Within BLYP+D3(BJ), zinc blende CdSe (110) (F-43m) (17.2 Å thick) is found to have a valence band maximum below the vacuum level of 5.46 eV. When CdSe (phase not stated) is measured, the ionisation energy is 6.62 eV (single crystal, (110) face, 1x1 surface).